First-principles data

crystal  space group  case  functional  remark  result
wurtzite AlN  P63mc  Ca on Al's site next to Zn on Al's site, charge 0, spin 1, about C1 symmetry, nucleus: Ca with 5 N at 2.17 to 2.82 Å, part of the defect, 2.23 Å from the atom with the most spin  PBEsol on HSE06 geometries  the isotropic part lacks core polarization  A_iso(⁴³Ca) 3.57 MHz; anisotropic ⁴³Ca hyperfine constant b (A∥ = a + 2b) -3.40 MHz
Ga interstitial near the amorphous Al2O3/amorphous InGaZn4O7 interface  -  0.2 Å into the amorphous Al2O3 from interface 1, bonded to 4 O at charge +3, bonded to 3 O + 2 Zn at charge +1, Fermi level at the VBM of amorphous InGaZn4O7, against α-Ga  HSE06  one site in one model; a hybrid's energy for a metal is a doubtful reference; not checked against measurements  ΔE_f, charge state +2 -3.56 eV; ΔE_f, charge state +1 -1.56 eV
N2H4(a) → NH2NH(a) + H(a) on Ir(211) precovered with 1.6 hexafluoroacetylacetonato ligands/nm²  -  1.82 nm² cell, hfac: hexafluoroacetylacetonate  harmonic transition-state theory on rev-vdW-DF2  this method missed its lab check on clean surfaces' barriers  base-10 logarithm of the forward reaction rate constant in s⁻¹ at 200 °C 4.0; base-10 logarithm of the forward reaction rate constant in s⁻¹ at 300 °C 5.6; base-10 logarithm of the forward reaction rate constant in s⁻¹ at 400 °C 6.7; 300 °C reverse rate constant per site at unit coverages, log10(k/s⁻¹) 4.4
amorphous Ga-Zn oxide (Ga:Zn = 2:1)  -  Ga atom (bonded to 4 O; 3.75 Å from the defect) at an O vacancy with one H 2.2 Å away (charge -1; as H on metal; the missing O was bonded to 2 Ga and 1 Zn; the metals nearest to the vacant site are Ga at 1.2 Å, Zn at 1.9 Å, Ga at 2.4 Å, Ga at 2.7 Å and Zn at 3.1 Å)  r2SCAN  such values missed their lab check; a learned potential made the glass; metals trap two of the electrons  ⁷¹Ga NMR quadrupolar coupling parameter C_Q 10.3 MHz; quadrupole asymmetry parameter η 0.86